Formula & Space group & Functional & Compression modulus [GPa] \\
\hline
rhombohedral BeCd3TeSe3 & R3m & Hartree-Fock+SOC & 49 \\